Simulation summary

We ran HSE06 on a strontium dopant on a hafnium site next to a lutetium dopant on a hafnium site in monoclinic hafnia (space group P21/c, No. 14) (remark: the host may rearrange around Lu_Hf–Sr_Hf(0); the host may rearrange around Sr_Hf(0)) and found that its pair binding energy for neutral defects (energy released on pairing) is 0.90 eV.